At the r2SCAN+rVV10 with HSE06 band edges level, 1L-ZrS3 in contact with zirconium nitride (100) (remark: the sheet didn't stay whole; this method failed a lab check: a barrier's change between two contacts, against spectra) shows an electron barrier height of 0.328 eV and a hole barrier height of 1.70 eV. At the r2SCAN+rVV10 with HSE06 band edges level, hexagonal boron nitride (0001) covered by rock-salt niobium nitride (100), coincidence cell 2 (remark: this method failed a lab check: a barrier's change between two metals on one substrate) shows an electron barrier height of 1.44 eV and a hole barrier height of 4.08 eV. At the r2SCAN+rVV10 with HSE06 band edges level, 1L-MoSSe (Se side down) in contact with scandium (10-10) (remark: the sheet didn't stay whole; this method failed a lab check: a barrier's change between two contacts, against spectra) shows an electron barrier height of 1.12 eV and a hole barrier height of 0.824 eV. According to r2SCAN+rVV10 with HSE06 band edges, Pnma Ni3B(010) on I4/mmm Sr2ZnN2(001) (remark: this method failed a lab check: a barrier's change between two metals on one substrate) has an electron barrier height of 0.587 eV and a hole barrier height of 1.03 eV. At the r2SCAN+rVV10 with HSE06 band edges level, lithium oxide (111) covered by silver (111) (remark: this method failed a lab check: a barrier's change between two metals on one substrate) shows an electron barrier height of 4.60 eV and a hole barrier height of 2.07 eV. According to r2SCAN+rVV10 with HSE06 band edges, indium niobate (010) covered by body-centered cubic tungsten (100) (remark: this method failed a lab check: a barrier's change between two metals on one substrate) has an electron barrier height of 0.581 eV and a hole barrier height of 4.29 eV. At the r2SCAN+rVV10 with HSE06 band edges level, 1L-WSSe (Se side down) in contact with palladium ditelluride (remark: this method failed a lab check: a barrier's change between two contacts, against spectra) shows an electron barrier height of 1.37 eV and a hole barrier height of 0.565 eV. According to r2SCAN with HSE06 band edges, K on AlP(110) (remark: this method failed a lab check: a barrier's change between two contacts on one III–V crystal; this method failed a lab check: a barrier's change between two nitrides or other such compounds on Si or Ge) has an electron barrier height of 0.406 eV and a hole barrier height of 1.85 eV. At the r2SCAN+rVV10 with HSE06 band edges level, t-HfO2 (001) covered by niobium phosphide (001) (remark: this method failed a lab check: a barrier's change between two metals on one substrate) shows an electron barrier height of 1.77 eV and a hole barrier height of 4.53 eV. At the r2SCAN+rVV10 with HSE06 band edges level, gadolinium niobate (010) covered by AuSn (0001) (remark: this method failed a lab check: a barrier's change between two metals on one substrate; 4f levels left out) shows an electron barrier height of 1.07 eV and a hole barrier height of 4.12 eV. At the r2SCAN+rVV10 with HSE06 band edges level, manganese(II) fluoride (101) covered by Hf3Al3C5 (0001) (remark: this method failed a lab check: a barrier's change between two metals on one substrate) shows an electron barrier height of 1.76 eV and a hole barrier height of 3.06 eV. At the r2SCAN+rVV10 with HSE06 band edges level, Si2CN4 (100) covered by zirconium disilicide (010) (remark: this method failed a lab check: a barrier's change between two metals on one substrate) shows an electron barrier height of 2.76 eV and a hole barrier height of 3.01 eV. At the r2SCAN with HSE06 band edges level, an ytterbium contact to InAlP2 (110) (remark: this method failed a lab check: a barrier's change between two contacts on one III–V crystal; this method failed a lab check: a barrier's change between two nitrides or other such compounds on Si or Ge) shows an electron barrier height of 0.875 eV and a hole barrier height of 1.36 eV. At the r2SCAN+rVV10 with HSE06 band edges level, Ta3I7 (001) covered by dinickel silicide (100) (remark: this method failed a lab check: a barrier's change between two metals on one substrate) shows an electron barrier height of 0.435 eV and a hole barrier height of 0.808 eV. At the r2SCAN+rVV10 with HSE06 band edges level, Ca3VN3 (100) covered by nickel monosilicide (001) (remark: this method failed a lab check: a barrier's change between two metals on one substrate) shows an electron barrier height of 0.826 eV and a hole barrier height of 1.08 eV. At the r2SCAN with HSE06 band edges level, an indium contact to germanium (110) shows an electron barrier height of 0.702 eV and a hole barrier height of -0.0498 eV. Experiment gives In on Ge a Schottky barrier for electrons of 0.64 eV (300 K, n-type). At the r2SCAN+rVV10 with HSE06 band edges level, tungsten (110) deposited on gallium oxide (100) (β-gallia structure) shows an electron barrier height of 0.718 eV. Experiment gives W on Ga2O3 (β) a Schottky barrier for electrons of 1.05 eV (unintentionally doped, e-beam evaporated contact, ideality factor 2.68, I-V). At the r2SCAN+rVV10 with HSE06 band edges level, cobalt (0001) deposited on magnesium aluminate (001) (spinel structure) shows an electron barrier height of 3.18 eV. At the r2SCAN+rVV10 with HSE06 band edges level, orthorhombic calcium stannate (010) covered by silver (100) (remark: this method failed a lab check: a barrier's change between two metals on one substrate) shows an electron barrier height of 1.21 eV and a hole barrier height of 3.00 eV. According to r2SCAN+rVV10 with HSE06 band edges, tin (100) deposited on magnesium oxide (001) (rock salt structure) has an electron barrier height of 3.49 eV. According to r2SCAN+rVV10 with HSE06 band edges, cadmium (0001) deposited on beryllium aluminate (100) (olivine structure) has an electron barrier height of 4.35 eV. According to r2SCAN+rVV10 with HSE06 band edges, KPrO2 (10-14) covered by AuSn (0001), coincidence cell 3 (remark: this method failed a lab check: a barrier's change between two metals on one substrate; 4f levels left out) has an electron barrier height of 2.45 eV and a hole barrier height of 2.58 eV. At the r2SCAN+rVV10 with HSE06 band edges level, copper aluminum disulfide (101) covered by Ti2GaN (0001) (remark: this method failed a lab check: a barrier's change between two metals on one substrate) shows an electron barrier height of 1.33 eV and a hole barrier height of 1.80 eV. At the r2SCAN with HSE06 band edges level, a molybdenum disilicide contact to aluminum arsenide (001) (remark: this method failed a lab check: a barrier's change between two contacts on one III–V crystal; this method failed a lab check: a barrier's change between two nitrides or other such compounds on Si or Ge) shows an electron barrier height of 0.915 eV and a hole barrier height of 1.08 eV. At the r2SCAN+rVV10 with HSE06 band edges level, Pm-3n W(100) on I4/mmm SrO2(001) (remark: this method failed a lab check: a barrier's change between two metals on one substrate) shows an electron barrier height of 1.78 eV and a hole barrier height of 2.93 eV. At the r2SCAN with HSE06 band edges level, an iron germanide contact to aluminum phosphide (110) (remark: this method failed a lab check: a barrier's change between two contacts on one III–V crystal; this method failed a lab check: a barrier's change between two nitrides or other such compounds on Si or Ge) shows an electron barrier height of 0.718 eV and a hole barrier height of 1.54 eV. At the r2SCAN+rVV10 with HSE06 band edges level, calcium fluoride (110) covered by LaZn (110), coincidence cell 2 (remark: this method failed a lab check: a barrier's change between two metals on one substrate) shows an electron barrier height of 1.46 eV and a hole barrier height of 8.03 eV. At the r2SCAN with HSE06 band edges level, a thulium contact to cadmium telluride (110) (remark: this method failed a lab check: a barrier's change between two contacts on one III–V crystal; this method failed a lab check: a barrier's change between two nitrides or other such compounds on Si or Ge; 4f levels left out) shows an electron barrier height of -0.345 eV and a hole barrier height of 1.59 eV. At the r2SCAN+rVV10 with HSE06 band edges level, zinc fluoride (101) covered by iridium monosilicide (011) (remark: this method failed a lab check: a barrier's change between two metals on one substrate) shows an electron barrier height of 0.715 eV and a hole barrier height of 5.44 eV. At the r2SCAN+rVV10 with HSE06 band edges level, CaMg2Bi2 (0001) covered by iron platinum (101) (remark: this method failed a lab check: a barrier's change between two metals on one substrate) shows an electron barrier height of 0.405 eV. According to r2SCAN+rVV10 with HSE06 band edges, P-6m2 TaN(11-20) on R-3c Al2O3(01-12) (remark: this method failed a lab check: a barrier's change between two metals on one substrate) has an electron barrier height of 3.70 eV and a hole barrier height of 4.50 eV. According to r2SCAN with HSE06 band edges, Al on InP(001) (remark: this method failed a lab check: a barrier's change between two contacts on one III–V crystal; this method failed a lab check: a barrier's change between two nitrides or other such compounds on Si or Ge) has an electron barrier height of 0.230 eV and a hole barrier height of 1.11 eV. Experimentally, Al on InP has a Schottky barrier for electrons of 0.52 eV ((110) face, 300 K, n-type, chemically etched surface, C-V) and a Schottky barrier for holes of 0.89 eV ((100) face, 300 K, p-type, chemically etched surface, ideality factor 1.30, I-V).